DFT results

With LAK, we obtain for monoclinic SnPbSi4C5Ge in Cm, #8 (remark: doubtful: it includes the strain energy of another functional's geometry) a formation energy per atom of 0.6 eV atom⁻¹.